Calculations on the Fe_Ga-N_i complex in wurtzite GaN (P63mc) (charge +2, spin 2, about C1 symmetry, nucleus: Fe with 5 N at 1.93 to 2.04 Å, part of the defect and with the most spin) with HSE06 (remark: transition-metal guests' couplings missed their lab check; may be spin-contaminated; the orbital term is left out, and may be large) yield an isotropic component of the ⁵⁷Fe A tensor of -11.2 MHz and an axial component T of the ⁵⁷Fe hyperfine tensor (A∥ = a_iso + 2T) of 2.06 MHz.
Calculations on the Fe_Hf defect in zircon-type HfSiO4 (charge -2, spin 2, about D2d symmetry, nucleus: Fe with 8 O at 2.16 to 2.39 Å, part of the defect and with the most spin) with PBEsol on HSE06 geometries (remark: transition-metal guests' couplings missed their lab check; the orbital term is left out, and may be large) yield an isotropic component of the ⁵⁷Fe A tensor of -19.2 MHz and an axial component T of the ⁵⁷Fe hyperfine tensor (A∥ = a_iso + 2T) of 5.49 MHz.
With r2SCAN on HSE06 geometries, we obtain for the Fe_Ga-S_O complex in monoclinic Ga2O3 (charge +2, spin 5/2, on the O site with 3 Ga at a mean 1.91 Å and the Ga site with 6 O at a mean 2.00 Å, about C1 symmetry, nucleus: Fe with 5 O at 1.94 to 2.10 Å and 1 S at 2.63 Å, part of the defect and with the most spin) (remark: transition-metal guests' couplings missed their lab check; the orbital term is left out, and may be large) an isotropic component of the ⁵⁷Fe A tensor of -15.0 MHz and an axial component T of the ⁵⁷Fe hyperfine tensor (A∥ = a_iso + 2T) of -0.23 MHz.
With PBEsol on HSE06 geometries, we obtain for the Fe_Y defect in cubic Y2O3 (Ia-3) (charge -1, spin 2, on the Y site with 6 O at a mean 2.28 Å, about Ci symmetry, nucleus: Fe with 6 O at 2.22 to 2.31 Å, part of the defect and with the most spin) (remark: transition-metal guests' couplings missed their lab check; the orbital term is left out, and may be large) an isotropic component of the ⁵⁷Fe A tensor of -19.3 MHz and an axial component T of the ⁵⁷Fe hyperfine tensor (A∥ = a_iso + 2T) of -4.96 MHz.